harmonic transition-state theory on optB88-vdW//rev-vdW-DF2 run on reaction Al(CH3)(Cp)* → Al(CH3)* + (Cp)* on Al/Ru-terminated RuAl(110) (remark: the same calculation in rev-vdW-DF2 missed its lab check on barriers; an adsorbate's ring lies on the surface, and has nearly left its metal) finished: log10 of the forward rate constant in s⁻¹ (200 °C) = 12.0, log10 of the forward rate constant in s⁻¹ (300 °C) = 12.2, log10 of the forward rate constant in s⁻¹ (400 °C) = 12.3
harmonic transition-state theory on optB88-vdW//rev-vdW-DF2 run on reaction Ru(hfac)2(CO)2* → Ru(hfac)2(CO)* + CO* on Ru(0001) precovered with 3.8 NH per nm², 1.59 nm² cell, hfac: hexafluoroacetylacetonate (remark: the same calculation in rev-vdW-DF2 missed its lab check on clean surfaces' barriers; may be too fast, as any rise to the separated fragments isn't counted) finished: log10 of the forward rate constant in s⁻¹ (200 °C) = 12.7, log10 of the forward rate constant in s⁻¹ (300 °C) = 12.7, log10 of the forward rate constant in s⁻¹ (400 °C) = 12.8
harmonic transition-state theory on RPBE//rev-vdW-DF2 run on the reaction Al(CH3)* → Al* + CH3* on Al-terminated Al3Ta(110) precovered with 17.2 Al per nm², 1.4 nm² cell (remark: the saddle has no imaginary mode on a rigid slab) finished: log10 of the forward rate constant in s⁻¹ (200 °C) = 0.9, log10 of the forward rate constant in s⁻¹ (300 °C) = 2.7, log10 of the forward rate constant in s⁻¹ (400 °C) = 4.0
harmonic transition-state theory on r²SCAN+rVV10//rev-vdW-DF2 run on Ir(CH₂CHCH₂)₃* → Ir(CH₂CHCH₂)₂* + CH₂CHCH₂* on Ir(111) precovered with 5.0 O atoms/nm², surface cell area 1.61 nm² (remark: the same calculation in rev-vdW-DF2 missed its lab check on clean surfaces' barriers; DFT didn't follow the whole path; may be too fast, as any rise to the separated fragments isn't counted) finished: log10 of the forward rate constant in s⁻¹ (200 °C) = 10.7, log10 of the forward rate constant in s⁻¹ (300 °C) = 11.0, log10 of the forward rate constant in s⁻¹ (400 °C) = 11.3
harmonic transition-state theory on optB88-vdW//rev-vdW-DF2 run on SiF₂CH₃* → CH₃* + SiF₂* on the Si-terminated HfSi(210) surface (b < c < a) (remark: the same calculation in rev-vdW-DF2 missed its lab check on barriers) finished: log10 of the forward rate constant in s⁻¹ (200 °C) = 2.6, log10 of the forward rate constant in s⁻¹ (300 °C) = 4.4, log10 of the forward rate constant in s⁻¹ (400 °C) = 5.7, log10 of the backward rate constant in s⁻¹ (300 °C, per site at unit coverages) = 12.0
harmonic transition-state theory on r²SCAN+rVV10//rev-vdW-DF2 run on reaction Rh(hfac)(CO)2* → Rh(CO)2* + hfac* on Rh(211) precovered with 5.6 O per nm², 1.78 nm² cell, hfac: hexafluoroacetylacetonate (remark: the same calculation in rev-vdW-DF2 missed its lab check on clean surfaces' barriers; the slab's lower magnetic state isn't used; may be too fast, as any rise to the separated fragments isn't counted; DFT didn't follow the whole path) finished: log10 of the forward rate constant in s⁻¹ (200 °C) = 5.0, log10 of the forward rate constant in s⁻¹ (300 °C) = 6.5, log10 of the forward rate constant in s⁻¹ (400 °C) = 7.5, log10 of the reaction probability per collision from the gas (300 °C, if the layer doesn't block it) = 0.0
harmonic transition-state theory on rev-vdW-DF2 run on bond scission in adsorbed CH₃CH(CH₃)NCCH₂ yielding CH₃C(CH₃)NCCH₂* + H* on the Ni/Si termination of NiSi(010) (Miller indices for b < a < c) (remark: this method missed its lab check on barriers) finished: log10 of the forward rate constant in s⁻¹ (200 °C) = 4.3, log10 of the forward rate constant in s⁻¹ (300 °C) = 5.7, log10 of the forward rate constant in s⁻¹ (400 °C) = 6.7, log10 of the backward rate constant in s⁻¹ (300 °C, per site at unit coverages) = 6.5, log10 of the reaction probability per collision from the gas (300 °C) = 0.0
harmonic transition-state theory on RPBE//rev-vdW-DF2 run on the reaction MoBr4* → MoBr3* + Br* on Si-terminated tetragonal MoSi2(112) precovered with 5.6 I per nm², 1.24 nm² cell (remark: the surface itself rearranges; the layer rearranges into a higher form than its reference, and a lower one may exist; the search may have missed a lower arrangement of the layer; may be too fast, as any rise to the separated fragments isn't counted; the reactant is unbound in this method, so this means little) finished: log10 of the forward rate constant in s⁻¹ (200 °C) = 2.5, log10 of the forward rate constant in s⁻¹ (300 °C) = 4.2, log10 of the forward rate constant in s⁻¹ (400 °C) = 5.4
harmonic transition-state theory on RPBE//rev-vdW-DF2 run on the reaction Si3H8* → SiH3SiH2* + SiH3* on Si-terminated TaSi2(10-12) precovered with 7.9 CH3O per nm², 1.53 nm² cell (remark: the surface itself rearranges; the layer rearranges into a lower form than its reference; an adsorbed state may be short-lived; it may split as it lands; the layer has a lower arrangement that the search missed; counts from the reactant's rearranged layer; the top may be too high, as its layer is in a higher form than the reactant's; the search may have missed a lower arrangement of the layer; may include a further rebuilding of the surface; getting through the layer probably has a higher barrier; only an estimate, as no saddle converged; the reactant is unbound in this method, so this means little) finished: log10 of the forward rate constant in s⁻¹ (200 °C) = -19.8, log10 of the forward rate constant in s⁻¹ (300 °C) = -14.6, log10 of the forward rate constant in s⁻¹ (400 °C) = -11.0
harmonic transition-state theory on optB88-vdW//rev-vdW-DF2 run on reaction Ti(N(CH3)2)2(HCl)N* → Ti(N(CH3)2)2N* + HCl* on N/Ti-terminated TiN(100) (remark: the same calculation in rev-vdW-DF2 missed its lab check on barriers; only an estimate, as no saddle converged; a reactant or product has no intact minimum) finished: log10 of the forward rate constant in s⁻¹ (200 °C) = 5.8, log10 of the forward rate constant in s⁻¹ (300 °C) = 6.8, log10 of the forward rate constant in s⁻¹ (400 °C) = 7.5
harmonic transition-state theory on rev-vdW-DF2 run on dissociation of Mo(NH₃)P(PF₃)₃* into MoP(PF₃)₃* and NH₃* on Mo/N-terminated β-Mo₂N(001) (remark: this method missed its lab check on barriers) finished: log10 of the forward rate constant in s⁻¹ (200 °C) = 11.8, log10 of the forward rate constant in s⁻¹ (300 °C) = 12.1, log10 of the forward rate constant in s⁻¹ (400 °C) = 12.3
harmonic transition-state theory on r²SCAN+rVV10//rev-vdW-DF2 run on decomposition of surface-bound CH₃N(C)CHCH(O)N(CH₃)CH₃ to surface-bound CH₃N(C)CHCH(O)N(CH₂)CH₃ and hydrogen adatom on Co(0001) (remark: the same calculation in rev-vdW-DF2 missed its lab check on barriers; its magnetic state may differ from rev-vdW-DF2's) finished: log10 of the forward rate constant in s⁻¹ (200 °C) = 2.5, log10 of the forward rate constant in s⁻¹ (300 °C) = 4.3, log10 of the forward rate constant in s⁻¹ (400 °C) = 5.6, log10 of the backward rate constant in s⁻¹ (300 °C, per site at unit coverages) = 3.7
harmonic transition-state theory on RPBE//rev-vdW-DF2 run on CH₂CHCH₂* → CH₂CCH₂* + H* on Si-terminated NiSi₂(111) with 2.6 Si/nm² preadsorbed, surface cell area 1.15 nm² (remark: the surface itself rearranges) finished: log10 of the forward rate constant in s⁻¹ (200 °C) = 0.4, log10 of the forward rate constant in s⁻¹ (300 °C) = 2.8, log10 of the forward rate constant in s⁻¹ (400 °C) = 4.6, log10 of the backward rate constant in s⁻¹ (300 °C, per site at unit coverages) = 0.2
harmonic transition-state theory on r²SCAN+rVV10//rev-vdW-DF2 run on I transfer from adsorbed CH₃I to the Si/Ti-terminated C54-TiSi₂(131) surface (unit cell with a < b < c) to give CH₃* and I* (remark: the same calculation in rev-vdW-DF2 missed its lab check on barriers) finished: log10 of the forward rate constant in s⁻¹ (200 °C) = 7.9, log10 of the forward rate constant in s⁻¹ (300 °C) = 8.7, log10 of the forward rate constant in s⁻¹ (400 °C) = 9.2, log10 of the backward rate constant in s⁻¹ (300 °C, per site at unit coverages) = -5.1, log10 of the reaction probability per collision from the gas (300 °C) = 0.0
harmonic transition-state theory on r²SCAN+rVV10//rev-vdW-DF2 run on reaction chd* → cyclo[CH2CHCHCHCHCH]* + H* on Mo(110) precovered with 1.7 PhEt per nm², 1.75 nm² cell, PhEt: ethylbenzene, chd: 1,3-cyclohexadiene (remark: the same calculation in rev-vdW-DF2 missed its lab check on clean surfaces' barriers; the layer rearranges into a higher form than its reference, and a lower one may exist; the search may have missed a lower arrangement of the layer; may be too fast, as any rise to the separated fragments isn't counted) finished: log10 of the forward rate constant in s⁻¹ (200 °C) = 10.6, log10 of the forward rate constant in s⁻¹ (300 °C) = 11.1, log10 of the forward rate constant in s⁻¹ (400 °C) = 11.5
harmonic transition-state theory on optB88-vdW//rev-vdW-DF2 run on Al(C₂H₅)₃–Cl bond-breaking step Al(C₂H₅)₃Cl* → Al(C₂H₅)₃* + Cl* on Al-terminated D023-ZrAl₃(110) (remark: the same calculation in rev-vdW-DF2 missed its lab check on barriers; only an estimate, as no saddle converged; further bonds break past the saddle) finished: log10 of the forward rate constant in s⁻¹ (200 °C) = 9.8, log10 of the forward rate constant in s⁻¹ (300 °C) = 10.4, log10 of the forward rate constant in s⁻¹ (400 °C) = 10.8, log10 of the backward rate constant in s⁻¹ (300 °C, per site at unit coverages) = 8.6